Crystal	Symmetry	Method	Volume [A^3/atom]
Ag$_{7}$Cu$_{3}$	P4/mmm	DFT (r2SCAN)	16
HfTi$_{2}$Se$_{6}$	P$\bar{3}$1m	r2SCAN+rVV10	23